Co₂Ge₃Si in Aem2 by GGA-PBEsol → cell volume per atom 13.6 A^3/atom
Sn₂S₃Se in Pm by PET-OMat-S+D3(BJ) (machine-learned potential) → energy per atom referenced to the P1̄ atomic arrangement 2.166 meV/atom
RbCrSe2O8 in P-3 by r²SCAN → mass density 3.851 g cm⁻³, mean nearest-neighbour (NN) spacing 1.791 Å, lattice parameter a 4.963 Å, lattice parameter c 8.560 Å, ⟨d⟩ from the Se site to its 4 NNs 1.656 Å
Y₆AsBi₃Sb₂ in C2, +1.5% uniaxial strain along [100] by PET-OMAD-S (machine-learned potential) → strain energy per atom 1.332 meV/atom, applied uniaxial stress (σ > 0 for tension) 1.003 GPa
Cu₂V₂Se₃S₃ in Pm by vdW-DF3-opt2 → cell volume per atom 17.7 A^3/atom
dicobalt boride (Co₂B) in I4/mcm, at 5 GPa by r²SCAN → relative volume change -1.724 %
Sb₂Ga₂SSe₅ in P3̄m1, -0.5% uniaxial strain along [11-20] by r²SCAN+D3(BJ) → cell volume per atom 23.6 A^3/atom
TaRuPt4 in F-43m by r²SCAN → cell volume per atom 16.1 A^3/atom
InAl5SbAs5 in Pmm2 by HSE → electron band mass 0.29 m_0
calcium metaniobate (CaNb₂O₆) in C2/m by HSE → calculated direct band gap 5.274 eV
intermetallic Co₂Ag₃Al₃ in P4/mmm, at 2.5 GPa by vdW-DF-cx → total magnetic moment per atom 0.08 μ_B/atom
NiCu4Al2 in I4mm by GGA-PBEsol → formation energy -0.06 eV/atom